At the r2SCAN+rVV10 with HSE06 band edges level, cubic CaO(100) contacted by α-Al(100), fit 2 (remark: this method failed a lab check: a barrier's change between two metals on one substrate) shows an n-type SBH of 1.85 eV and a p-type SBH of 3.46 eV.

According to r2SCAN+rVV10 with HSE06 band edges, cubic SnF₃(100) contacted by tetragonal MoB(001) (remark: this method failed a lab check: a barrier's change between two metals on one substrate) has an n-type SBH of 0.720 eV and a p-type SBH of 3.25 eV.

At the r2SCAN+rVV10 with HSE06 band edges level, Fm-3m TiN(100) on Fm-3m Rb2Te(111), fit 2 (remark: this method failed a lab check: a barrier's change between two metals on one substrate) shows an n-type SBH of 0.313 eV and a p-type SBH of 2.21 eV.

According to r2SCAN+rVV10 with HSE06 band edges, TiAl(101) deposited on polar orthorhombic hafnia-type ZrO₂(110) has an n-type SBH of 1.38 eV.

According to r2SCAN+rVV10 with HSE06 band edges, trigonal SnS₂(0001) contacted by rhombohedral Bi₃Se₄(0001) (remark: this method failed a lab check: a barrier's change between two metals on one substrate) has an n-type SBH of 0.239 eV and a p-type SBH of 2.04 eV.

According to r2SCAN+rVV10 with HSE06 band edges, monoclinic Ga₂O₃(100) contacted by hexagonal Ti(101̄0) (remark: this method failed a lab check: a barrier's change between two metals on one substrate) has an n-type SBH of 0.165 eV and a p-type SBH of 4.00 eV.

At the r2SCAN+rVV10 with HSE06 band edges level, orthorhombic SrHfO₃(010) contacted by cubic Fe(100) (remark: this method failed a lab check: a barrier's change between two metals on one substrate) shows an n-type SBH of 2.15 eV and a p-type SBH of 3.59 eV.

At the r2SCAN+rVV10 with HSE06 band edges level, Ni(111) deposited on WO₃(1̄01) shows an n-type SBH of 0.0141 eV.

At the r2SCAN+rVV10 with HSE06 band edges level, Pbcn FeAl3Si2(001) on Pnma SrSnO3(010) (remark: this method failed a lab check: a barrier's change between two metals on one substrate) shows an n-type SBH of -0.727 eV and a p-type SBH of 4.30 eV.

According to r2SCAN+rVV10 with HSE06 band edges, rhombohedral Ga₂O₃(011̄2) contacted by A15 Nb₃Te(110) (remark: this method failed a lab check: a barrier's change between two metals on one substrate) has an n-type SBH of 1.12 eV and a p-type SBH of 3.51 eV.

According to r2SCAN with HSE06 band edges, Ti in contact with GaP(110) (remark: this method failed a lab check: a barrier's change between two contacts on one III–V crystal; this method failed a lab check: a barrier's change between two nitrides or other such compounds on Si or Ge) has an n-type SBH of 1.24 eV and a p-type SBH of 0.991 eV. Experimentally, Ti on GaP has a Schottky barrier for electrons of 1.12 eV (300 K, n-type) and a Schottky barrier for holes of 1.03 eV ((110) face, laterally homogeneous, image-force corrected, I/V).

At the r2SCAN+rVV10 with HSE06 band edges level, antifluorite Na₂Te(110) contacted by rhombohedral NiS(112̄0) (remark: this method failed a lab check: a barrier's change between two metals on one substrate) shows an n-type SBH of 1.76 eV and a p-type SBH of 0.964 eV.